crystal	theory	remark	vacuum work function of the electrode cleaved from the insulator [eV]
Ba3Ni/a-Al2O3 stack	r2SCAN	a learned potential made the glass	2.28